* Nb10CoRh (space group C2/m): HISS (remark: doubtful: the cell and its end members may not have kept one structure) enthalpy of mixing ΔH_mix from the Cmmm end members Nb5Rh and Nb5Co 2.809 meV atom⁻¹